{"formula": "GaAs (gallium monoarsenide)", "case": "titanium at the gallium position", "xc": "r2SCAN with HSE06 band edges", "no-phonon line energy for electron trapping by the defect in charge state +1 [eV]": 0.80, "relaxation energy for electron capture in charge state +1 [eV]": 0.11, "average vibrational quantum for electron capture by a centre of charge +1 [meV]": 27, "Huang–Rhys factor S (lower bound, electron capture, q = +1)": 4.2, "classical barrier height Eb for radiationless electron capture at defect charge +1 [eV]": 1.04, "peak emission energy Eem for electron capture at charge +1 (if radiative) [eV]": 0.69}